## a-Ta2O5 (4.7 OH/nm²), reaction [C2H5O]* + Ru(EtCp)2 → EtCp* + [C2H5O]Ru(EtCp) (Ru(EtCp)2 = bis(ethylcyclopentadienyl)ruthenium) at a full inhibitor layer of ethanol (bound by EtOH + OH* → C2H5O* + H2O; 4.7 per nm²), less one molecule per cell,, at a gas pressure of 10 Pa, in a 1.27 nm² simulation cell
transition-state theory on optB88-vdW//r2SCAN+rVV10 results
remark: not checked against measurements; no saddle was found; one patch of a glass that a learned potential made; the products lie above the transition state; the slab has a lower form; with estimated vibrations
log10 of net reaction events per site per second at 150 °C, disregarding competing reactions: -25.3
log10 of net reaction events per site per second at 250 °C, disregarding competing reactions: -19.8
log10 of net reaction events per site per second at 350 °C, disregarding competing reactions: -16.1

## bare Pt(111), reaction MoCl5 → MoCl4* + Cl* at a full inhibitor layer of acetylacetone (enol) (bound by Hacac → C5H7O2* + ½ H2; 2.4 per nm²), 1.67 nm² cell, gas at 10 Pa
transition-state theory on optB88-vdW//r2SCAN+rVV10 results
remark: not checked against measurements; a higher saddle may lie on the way; a surface atom is drawn up, over an unknown barrier; an unconfirmed saddle; the inhibitors move aside, over an unknown barrier; the product can fall back, so it assumes a further step that takes 1 s; with estimated vibrations
log10 of net reaction events per site per second at 250 °C, disregarding competing reactions: -18.9
log10 of net reaction events per site per second at 400 °C, disregarding competing reactions: -17.7
log10 of net reaction events per site per second at 550 °C, disregarding competing reactions: -17.0

## W (110), bare, reaction MoO2Cl2 → MoO2Cl* + Cl* at a full inhibitor layer of acetic acid (bound by AcOH → C2H3O2* + ½ H2; 7.4 per nm²), less one molecule per cell,, at a gas pressure of 10 Pa, in a 1.48 nm² simulation cell
transition-state theory on r2SCAN+rVV10 results
remark: not checked against measurements; a product has no bond to the surface, and might desorb; an unconfirmed saddle; the inhibitors move aside, over an unknown barrier; the product can fall back, so it assumes a further step that takes 1 s; with estimated vibrations
log10 of net reaction events per site per second at 250 °C, disregarding competing reactions: -17.2
log10 of net reaction events per site per second at 400 °C, disregarding competing reactions: -16.1
log10 of net reaction events per site per second at 550 °C, disregarding competing reactions: -15.7

## Mo (110), bare, reaction SiH2(NEt2)2 → C8H21N2Si* + H* (by C-H scission; SiH2(NEt2)2 = bis(diethylamino)silane) at a full inhibitor layer of aniline (bound by aniline → C6H6N* + ½ H2; 2.6 per nm²), at a gas pressure of 10 Pa, in a 1.54 nm² simulation cell
transition-state theory on r2SCAN+rVV10 results
remark: not checked against measurements; assumes that the H is carried off; with estimated vibrations
log10 of net reaction events per site per second at 150 °C, disregarding competing reactions: -24.6
log10 of net reaction events per site per second at 250 °C, disregarding competing reactions: -20.6
log10 of net reaction events per site per second at 350 °C, disregarding competing reactions: -17.8